Q: What does r2SCAN+rVV10 give for GaMe3 adsorbed on Ge(100)-(2×1), with one OH and one H on each dimer, and every OH on the same side of the row (coverage 0.78 per nm², intact) (remark: at best metastable, as a reacted form is lower in r2SCAN+rVV10)?
A: The deformation energy of the surface is 0.09 eV, the deformation energy of the adsorbate is 0.18 eV, the interaction energy of the deformed adsorbate and surface is -1.34 eV and the nonlocal dispersion term of the adsorption energy is -0.34 eV.

Task: estimate the r2SCAN+rVV10 result for orthorhombic Pbcn (non-polar) HfO2 doped with Mo at a 12.5% cation-site fraction, charge balanced by cation vacancies at a 6.25% cation-site fraction (zero external stress, random alloy modelled by one Hf26Mo4O64 SQS) (remark: not checked against measurements).
Answer: energy relative to the polar Pca21 phase 11.8 meV per formula unit

Task: estimate the r2SCAN-D4//ωB97X-D3(BJ) result for the gas-phase dissociative electron attachment e⁻ + GeMe3(NCO) → GeMe3⁻ + NCO (remark: not checked against measurements).
Answer: thermochemical threshold energy at 0 K 3.24 eV

Q: What does RPBE give for B2H6 on Mo(110) precovered with 0.5 ML O in threefold hollow sites, (2×1) cell (coverage 0.89 per nm², reacted: split into B2H5 (on Mo and O) and H (on Mo), 2 B-H bonds opened) (remark: not checked against measurements; other products may be lower)?
A: The reactive adsorption energy from the gas (negative if exothermic) is -0.13 eV.

Q: What does ωB97M-V//ωB97X-D3(BJ) give for gaseous GeCl3(O2CH) (name: trichloro(formato)germane)?
A: The O 2p share of the orbital emptied by vertical ionization is 78 %, the Cl 3p share of the orbital emptied by vertical ionization is 11 %, the H 1s share of the orbital emptied by vertical ionization is 8 % and the root-mean-square radius of the orbital emptied by vertical ionization is 1.7 Å.

Task: estimate the B2GP-PLYP-D3(BJ)//ωB97X-D3(BJ) result for gaseous NS⁻ (triplet, anion of: nitrogen monosulfide) (remark: the singlet is spin-contaminated, so the true gap is probably about twice this).
Answer: electronic energy of the singlet relative to the triplet 0.33 eV

Task: estimate the r2SCAN+rVV10 result for wurtzite-type AlN with calcium substituted on 33.3% and tantalum on 16.7% of the cation sites (zero external stress, random alloy modelled by one Al24Ca16Ta8N48 SQS).
Answer: longitudinal sound speed along c at open circuit 6.18 km/s

Q: What does r2SCAN on r2SCAN+rVV10 geometries give for one He atom in phosphorus-doped oxide (PSG) with 1 P per 8 Si (Si32P4O74 cell) (at one cell's limiting aperture, a ring window of 9 Si, 1 P and 10 O atoms, centered 2.14 Å from the closest atom of the undeformed glass, nearest contact He–O 2.33 Å) (remark: not checked against measurements; the glass is a bond-switching model)?
A: The barrier to permeation (highest point of the easiest path through the glass, relative to the free gas) is 0.24 eV and the barrier to diffusion (highest point of the easiest path through the glass, relative to the lowest site) is 0.24 eV.

Q: What does ωB97M-V//ωB97X-D3(BJ) give for the gas-phase dissociation SnH3(NHtBu)⁺ → SnH2(NHtBu)⁺ + H (remark: not checked against measurements)?
A: The dissociation energy at 0 K is 1.85 eV.

Task: estimate the r2SCAN+rVV10 result for the nonpolar Pbcn phase of Hf0.5Zr0.5O2 with 6.25% cation-site La and 3.12% anion-site F substitution (zero external stress, random alloy modelled by one Hf15Zr15La2O62F2 SQS).
Answer: volume per cation site 37.23 Å³

Q: What does optB88-vdW//rev-vdW-DF2 give for the reaction SiH3OC(CH3)(CHC(CH3)(O))* → acac* + SiH3* on Si-terminated PtSi(011) (axes b < a < c) (acac: acetylacetonate) (remark: the same calculation in rev-vdW-DF2 missed its lab check; a lower, chelated state may have been missed; the saddle is mainly another motion than the bond's breaking)?
A: The activation barrier from the adsorbed reactant is 1.14 eV.

Task: estimate the r2SCAN+rVV10//rev-vdW-DF2 result for CH2NC/Ir(111) (remark: the same calculation in rev-vdW-DF2 missed its lab check).
Answer: formation energy (against CH4(g), NH3(g) and H2(g)) 3.05 eV